{"formula": "Zr₄AuP", "sg": "P4/mcc, No. 124", "case": "(101) face, 6.2 Å film", "xc": "PBE", "work function [eV]": 2.93}
{"formula": "L12 AuAg₃", "case": "(111) face, 9.6 Å film", "xc": "WC", "work function [eV]": 4.69}